First-principles data

Q: What does hybrid DFT (HSE06) give for Cd<sub>2</sub>GeTe<sub>4</sub> (No. 82)?
A: The theoretical lowest direct bandgap is 1.29 eV.

Q: What does hybrid DFT (HSE06) give for ThMo<sub>6</sub>Se<sub>8</sub> (No. 148)?
A: The theoretical lowest direct bandgap is 1.38 eV and the bandgap calculated with spin–orbit coupling (SOC) is 1.21 eV.

Task: estimate the hybrid DFT (HSE06) result for AlTaO4 (P3121).
Answer: theoretical lowest direct bandgap 6.58 eV

Q: What does hybrid DFT (HSE06) give for MgHf(BO3)2 (R-3)?
A: The theoretical lowest direct bandgap is 6.97 eV.